First-principles data

Calculations on the reaction Ru(C6H6)(chd)* + O* → Ru(chd)* + cyclo[CH(O)CHCHCHCHCH]* on Ru(0001) precovered with 5.0 O per nm² (1.59 nm² cell, chd: 1,3-cyclohexadiene) with harmonic transition-state theory on rev-vdW-DF2 (remark: this method missed its lab check on clean surfaces' barriers; only an estimate, as no saddle converged; may be too fast, as any rise to the separated fragments isn't counted) yield a log10 of the site-normalized forward rate constant in s⁻¹ at unit coverages, 200 °C of -0.5, a log10 of the site-normalized forward rate constant in s⁻¹ at unit coverages, 300 °C of 1.7 and a log10 of the site-normalized forward rate constant in s⁻¹ at unit coverages, 400 °C of 3.3.

Calculations on CH₃OH* → CH₂OH* + H* on acac-precovered Rh(211) (1.7 acac/nm²) (1.78 nm² cell, acac: acetylacetonate) with harmonic transition-state theory on optB88-vdW//rev-vdW-DF2 (remark: the same calculation in rev-vdW-DF2 missed its lab check on clean surfaces' barriers; the barrier may be too high, as the path starts above the reactants' lowest state) yield a decadic logarithm of the forward rate coefficient in s⁻¹ at 200 °C of 5.9, a decadic logarithm of the forward rate coefficient in s⁻¹ at 300 °C of 7.1, a decadic logarithm of the forward rate coefficient in s⁻¹ at 400 °C of 8.0 and a lg(k_rev/s⁻¹) at 300 °C, site-normalised, unit coverages of 5.9.

Calculations on the reaction Ir(Me-amd)(CO)2* + O* → Ir(CO)2* + CH3NC(CH3)(O)NCH3* on Ir(111) precovered with 7.4 O per nm² (1.61 nm² cell, Me-amd: N,N'-dimethylacetamidinate) with harmonic transition-state theory on RPBE//rev-vdW-DF2 (remark: the barrier may be too high, as the path starts above the reactants' lowest state; a lower path may have been missed; only an estimate, as no saddle converged; may be too fast, as any rise to the separated fragments isn't counted) yield a log10 of the site-normalized forward rate constant in s⁻¹ at unit coverages, 200 °C of -3.7, a log10 of the site-normalized forward rate constant in s⁻¹ at unit coverages, 300 °C of -0.2 and a log10 of the site-normalized forward rate constant in s⁻¹ at unit coverages, 400 °C of 2.2.

Calculations on the bond-breaking step N₂H₄* → NH₂NH* + H* on chlorine-precovered molybdenum (321), 7.2 Cl nm⁻² (periodic surface cell of 1.11 square nanometres) with harmonic transition-state theory on RPBE//rev-vdW-DF2 yield a decadic logarithm of the forward rate coefficient in s⁻¹ at 200 °C of 4.9, a decadic logarithm of the forward rate coefficient in s⁻¹ at 300 °C of 6.3, a decadic logarithm of the forward rate coefficient in s⁻¹ at 400 °C of 7.3 and a lg(k_rev/s⁻¹) at 300 °C, site-normalised, unit coverages of 3.5.

With harmonic transition-state theory on RPBE//rev-vdW-DF2, we obtain for the reaction Co(iPr-amd)* + H* → Co* + HiPr-amd* on Co/Si-terminated CoSi2(110) (HiPr-amd: N,N'-diisopropylacetamidine, iPr-amd: N,N'-diisopropylacetamidinate) a log10 of the site-normalized forward rate constant in s⁻¹ at unit coverages, 200 °C of 3.3, a log10 of the site-normalized forward rate constant in s⁻¹ at unit coverages, 300 °C of 5.1, a log10 of the site-normalized forward rate constant in s⁻¹ at unit coverages, 400 °C of 6.4 and a lg(k_rev/s⁻¹) at 300 °C, site-normalised, unit coverages of 6.1.

With harmonic transition-state theory on rev-vdW-DF2, we obtain for C₂H₅(ads) → CH₃CH(ads) + H(ads) on Al₃Ti(110) (Al termination, C precoverage 10.7 nm⁻²) (periodic surface cell of 1.4 square nanometres) (remark: this method missed its lab check on clean surfaces' barriers; the surface itself rearranges; the layer rearranges into a lower form than its reference; the layer has a lower arrangement that the search missed; the barrier may be too high, as the path starts above the reactants' lowest state; counts from the reactant's rearranged layer; the top may be too high, as its layer is in a higher form than the reactant's; may include a further rebuilding of the surface) a decadic logarithm of the forward rate coefficient in s⁻¹ at 200 °C of -6.2, a decadic logarithm of the forward rate coefficient in s⁻¹ at 300 °C of -3.0 and a decadic logarithm of the forward rate coefficient in s⁻¹ at 400 °C of -0.7.